DFT results

Mg2HgZn5S8 (P3m1), neutral S vacancy (site 8 of 8), 64-atom cell | r2SCAN | mean outward shift of the defect site's first shell of neighbours -0.277 Å | largest shift of a host atom 0.578 Å
hexagonal Rh₆SrSbAs₃ (P6̄m2), neutral As on the Rh site (4-fold site), 33-atom cell | r2SCAN | mean outward shift of the defect site's first shell of neighbours 0.138 Å | largest shift of a host atom 0.203 Å
YAuGa6 (P4/mmm), neutral Au vacancy, 32-atom cell | r2SCAN | mean outward shift of the defect site's first shell of neighbours -0.226 Å | largest shift of a host atom 0.227 Å
V3Cr2Al2 (R-3m), neutral Al-on-V antisite (next to 6 Al, 4 Cr and 4 V), 28-atom cell | PBEsol | mean outward shift of the defect site's first shell of neighbours 0.020 Å | largest shift of a host atom 0.093 Å